Simulation summary

- Bi1 Cs1 in P2₁/c, No. 14: HSE06 hybrid DFT calculated least direct gap 0.83 eV, calculated band gap with spin-orbit coupling 0.55 eV
- Ca1 Mn1 N2 in R-3m, No. 166: r2SCAN meta-GGA largest atomic moment 2.76 μB, magnetisation 0.00 T
- Pt5 Sn5 Th3 Zr2 in P3m1, No. 156: r2SCAN meta-GGA volume 23.8 Å³ per atom
- Ba2PbTeO6 in C2/m: r2SCAN meta-GGA net moment 0.00 μB per atom
- Ir3 Os3 Ta2 in Cmmm, No. 65: DFT (PBE) net moment 0.00 μB per atom
- ordered Cd₀.₅Zn₀.₅Cl₂ in P2₁/m, No. 11: r²SCAN+rVV10 calculated least direct gap 3.90 eV
- δ3-MoN: DFT (PBE) density 9.02 g/cm³, energy above competing phases -57 meV/atom, cohesive energy 6.20 eV/atom, states at Fermi level 0.37 per eV per atom [experiment: MoN (hexagonal): density 9.18 g/cm³ (theoretical density)]
- Ag1 Cl6 Cs1 Si1 in P2₁, No. 4: r²SCAN+rVV10 net moment 0.00 μB per atom
- Ce1 In1 Rh1 in P-62m, No. 189: DFT (PBE) bulk modulus 97 GPa
- Cs1 Na1 Se5 Sn2 in Cc, No. 9: HSE06 hybrid DFT calculated least direct gap 1.82 eV
- MnNi3CuZn in C2: r2SCAN meta-GGA largest atomic moment 3.63 μB, magnetisation 0.89 T, size of the spin polarisation at Fermi level 38 %, lead of parallel spins over the best other order 30 meV per magnetic atom
- F4 Ni1 Sr1 in Cmc2₁, No. 36: r2SCAN meta-GGA energy of formation -3.24 eV per atom